{"compound": "AlInO₃", "space_group": "Cmc2₁", "method": "rev-vdW-DF2", "me* [m_0]": 0.30}
{"compound": "Cs3RbBr4F4", "space_group": "Amm2", "method": "r2SCAN meta-GGA", "me* [m_0]": 1.58}
{"compound": "AuCuRb₂Br₆", "space_group": "I4/mmm", "method": "r2SCAN meta-GGA", "me* [m_0]": 0.25}
{"compound": "Ga₆P₅As", "space_group": "P31m", "method": "SOGGA", "me* [m_0]": 0.17}
{"compound": "SnCa₁₂Si₃O₄", "space_group": "Pm", "method": "r2SCAN meta-GGA", "remark": "doubtful: the gap is so narrow that the bands may be inverted", "me* [m_0]": 0.06}
{"compound": "Al₄AsPSb₂", "space_group": "C2", "method": "DFT (PBEsol)", "remark": "doubtful", "me* [m_0]": 0.31}
{"compound": "BaSrLa2CoTe2O12", "space_group": "R3", "method": "DFT (PBEsol)", "remark": "doubtful: the gap is so narrow that the bands may be inverted", "me* [m_0]": 5.22}
{"compound": "W₂S₃Te", "space_group": "Cm", "method": "rVV10", "me* [m_0]": 0.52}
{"compound": "K3Ba6BiSb2O3", "space_group": "C2/m", "method": "r2SCAN meta-GGA", "me* [m_0]": 0.17}
{"compound": "Ba2CaB2S6", "space_group": "C2/m", "method": "PBEsol+D3", "me* [m_0]": 0.75}
{"compound": "Ba₄SbAsH₂", "space_group": "Imma", "method": "r2SCAN meta-GGA", "me* [m_0]": 0.27}
{"compound": "InS", "space_group": "R-3m", "system": "sheet, 4 layers", "method": "r2SCAN+D3(BJ)-ATM+SOC", "me* [m_0]": 0.21}
{"compound": "Li₈O₂Br₃Cl", "space_group": "Amm2", "method": "LAK", "me* [m_0]": 0.53}
{"compound": "ZnMgAlSbO₆", "space_group": "R3", "method": "HSE06 hybrid DFT", "me* [m_0]": 0.33}
{"compound": "SnGa₂MgAs₄", "space_group": "I4̄2m", "method": "DFT (PBEsol)", "me* [m_0]": 0.03}
{"compound": "Rb₂AsOF₅", "space_group": "I4mm", "method": "DFT-LDA", "me* [m_0]": 0.97}
{"compound": "In₃Al₂AgSe₈", "space_group": "P4̄", "method": "r2SCAN meta-GGA", "me* [m_0]": 0.19}
{"compound": "TiCl₂", "space_group": "R3m", "system": "2D sheet, 1-layer slab", "method": "DFT-LDA", "remark": "doubtful", "me* [m_0]": 1.96}
{"compound": "IrBiSb", "space_group": "P21/c", "method": "HSE06 hybrid DFT", "remark": "doubtful: the gap is so narrow that the bands may be inverted", "me* [m_0]": 0.25}
{"compound": "MgZnGa4Se6Te2", "space_group": "C2", "method": "TASK", "me* [m_0]": 0.24}
{"compound": "orthorhombic GaAgSe₂", "method": "HSE06 hybrid DFT", "me* [m_0]": 0.12}
{"compound": "MnTlSbI₆", "space_group": "P312", "method": "r2SCAN+rVV10", "me* [m_0]": 1.29}
{"compound": "Cs4BeAsP", "space_group": "R3m", "method": "DFT-LDA", "me* [m_0]": 0.31}
{"compound": "In₂Ba₂O₅", "space_group": "C2/m", "method": "r2SCAN+D3(BJ)-ATM", "me* [m_0]": 0.33}
{"compound": "CaZnCl4", "space_group": "I41/a", "method": "DFT (PBEsol)", "me* [m_0]": 0.40}
{"compound": "MgBrAt", "space_group": "C2/m", "system": "2D sheet, 1-layer slab", "method": "r2SCAN+D4+SOC", "me* [m_0]": 0.29}
{"compound": "Ga₂In₃P₅", "space_group": "I4̄m2", "method": "r2SCAN meta-GGA", "me* [m_0]": 0.10}
{"compound": "AlFeLa₂O₆", "space_group": "I4/m", "method": "r2SCAN meta-GGA", "remark": "not the ground state; doubtful", "me* [m_0]": 2.32}
{"compound": "HfTeSe4", "space_group": "P2/m", "system": "sheet, 1 layer", "method": "r2SCAN+D3(BJ)", "remark": "doubtful", "me* [m_0]": 0.17}
{"compound": "CdMg₅SSe₅", "space_group": "P31m", "method": "HLE17", "me* [m_0]": 0.27}
{"compound": "CuTeSeCl", "space_group": "P2₁/c", "method": "r2SCAN+D4", "remark": "doubtful", "me* [m_0]": 0.86}
{"compound": "Ge₃AsP₂", "space_group": "C2/m", "system": "2D sheet, 1-layer slab", "method": "rVV10", "remark": "doubtful", "me* [m_0]": 0.27}